According to DD-r2SCAN, the scandium–carbon complex (Sc_Hf–C_O) in monoclinic hafnium oxide (minimum-energy configuration at every charge state) (remark: the supercell may bias an open shell's anisotropy; not checked against measurements) has a formation energy shift per percent of tensile biaxial (001) strain, q = +2, at E_F = E_V of -43 meV/% and a dE^f/dε under [100] uniaxial tension, charge state +2, E_F = E_V of 34 meV/%.